DFT results

HSE06 hybrid DFT gives ZrPtAl (space group P-62m, no. 189) (r2SCAN lattice parameters and atomic positions) an average Fermi velocity of 4.49 ×10⁵ m/s.

binary-encounter-Bethe (BEB) theory on Hartree-Fock orbitals with an ωB97M-V threshold predicts that gaseous Ir(NMe2)2 (name: bis(dimethylamido)iridium) (remark: not checked against measurements; its ionization threshold is unsure; Hartree-Fock's electronic state may differ from DFT's) has an electron-impact total ionization cross section (TICS) at 8 eV of 0.0752 Å², an electron-impact total ionization cross section (TICS) at 10 eV of 0.531 Å², an electron-impact total ionization cross section (TICS) at 12 eV of 1.54 Å², an electron-impact total ionization cross section (TICS) at 15 eV of 3.62 Å², an electron-impact total ionization cross section (TICS) at 20 eV of 8.12 Å² and an electron-impact total ionization cross section (TICS) at 30 eV of 14.8 Å².